Simulation summary

[hybrid DFT (HSE06)] Y2LuScO6 [P-6m2], (11-20) surface, 5.4 Å film: electron affinity χ = 1.47 eV